r2SCAN+rVV10 predicts that Y5Si2Bi2 (Cmce) has a number of electrons in occupied 6p states per Bi atom of 3.8 and a centroid of the occupied Bi 6p PDOS (E$_F$ = 0) of -2.79 eV. r2SCAN gives rhombohedral Tl$_2$AgAl$_3$F$_{12}$ (R$\bar{3}$m) a number of electrons in occupied 6s states per Tl atom of 1.9, a normalized first moment of the occupied Tl 6s projected density of states about the VBM of -2.62 eV, a number of electrons in occupied 6p states per Tl atom of 0.4, a normalized first moment of the occupied Tl 6p projected density of states about the VBM of -4.10 eV, a number of electrons in occupied 4d states per Ag atom of 10 and a normalized first moment of the occupied Ag 4d projected density of states about the VBM of -0.52 eV. r2SCAN+rVV10 gives monoclinic KNa$_3$Tl$_2$I$_6$ (C2/m) a number of electrons in occupied 3p states per K atom of 6.0, a normalized first moment of the occupied K 3p projected density of states about the VBM of -13.15 eV, a number of electrons in occupied 6s states per Tl atom of 2.0, a normalized first moment of the occupied Tl 6s projected density of states about the VBM of -4.03 eV, a number of electrons in occupied 6p states per Tl atom of 1.0 and a number of electrons in occupied 5p states per I atom of 5.5. r2SCAN+rVV10 gives monoclinic Rb$_2$UO$_2$S$_2$ (C2/m) a number of electrons in occupied 2p states per O atom of 4.4, a normalized first moment of the occupied O 2p projected density of states about the VBM of -3.40 eV, a number of electrons in occupied 3p states per S atom of 4.7 and a normalized first moment of the occupied S 3p projected density of states about the VBM of -0.86 eV.